Simulation summary

With r2SCAN meta-GGA, we obtain for a manganese dopant on a lithium site in rhombohedral LN [No. 161] (remark: this charge state isn't settled) a distance between Mn and its nearest neighbor O in the 0 charge state of 2.04 Å, a Mn dopant offset from the lattice site at q = 0 of 0.03 Å, a distance between Mn and its nearest neighbor O in the -2 charge state of 2.03 Å and a Mn dopant offset from the lattice site at q = -2 of 0.04 Å.